First-principles data

According to r2SCAN+rVV10, the reaction HfCl4 → HfCl3* + Cl* at a full inhibitor layer of trichloro(propyl)silane (bound by Si(nPr)Cl3 → SiC3H7Cl2* + Cl*; 2.0 per nm²), less one molecule per cell, on bare Cu(111) (1.48 nm² cell) has a transition-state Bader charge of the reacting Cu atom of 0.02 e, a transition-state Bader charge of the reacting Hf atom of 2.20 e and a transition-state Bader charge of the reacting Cl atom of -0.58 e.